| Compound | Space group | Method | Free-ion μ_eff of the f ion at 300 K [μ_B] |
|---|---|---|---|
| DyLuS3 | R32 | the free ion's multiplets | 10.6 |